First-principles data

With r2SCAN+rVV10, we obtain for Yb2Sr3As3 (space group P63/mcm) (remark: the magnetic order is undecided) a magnetic moment of 0.12 μB per atom.
Calculations on Zr2KN3 (space group P-3m1) (temperature: 300, doping: 20) with r2SCAN with spin-orbit coupling yield a conductivity mass with 10²⁰ electrons per cm³ at 300 K of 0.64 mₑ, a peak power factor with electrons at 300 K for 10 fs of 16.2 μW/(cm K²), a peak power factor with electrons at 300 K for 10 fs along the best axis of 18.1 μW/(cm K²), a conductivity mass with 10²⁰ holes per cm³ at 300 K of 0.81 mₑ, a peak power factor with holes at 300 K for 10 fs of 35.8 μW/(cm K²) and a peak power factor with holes at 300 K for 10 fs along the best axis of 51.8 μW/(cm K²).